First-principles data

amorphous InGaZnO4 of low density (5.24 g/cm³), In atom (neighbours O at 2.12, 2.14, 2.16, 2.18, 2.26 and 2.42 Å; nearest metal In at 3.16 Å; 4.45 Å from the defect) at an O vacancy (charge +1; the missing O was bonded to 1 In, 1 Ga and 1 Zn; nearest metals In at 1.8 Å, Zn at 2.1 Å, Ga at 2.8 Å, In at 3.0 Å and Ga at 3.3 Å); LAK on r²SCAN geometries (remark: a learned potential made the glass; this form is never the stable one in HSE06); spin-up minus spin-down s-electron count in the atomic PAW sphere 0.002 electrons; p-orbital spin population in the atom's PAW sphere 0.000 electrons; l = 2 spin population in the atom's PAW augmentation sphere 0.000 electrons